First-principles data

Q: What does TM give for InAlSe2Te (space group Cm) (-1.6% biaxial strain in the (001) plane)?
A: The computed band gap Eg is 0.00 eV.

Task: estimate the PBEsol+SOC result for cubic MgBa₂SeO₆ (space group Fm3̄m).
Answer: electron effective mass 0.29 m_e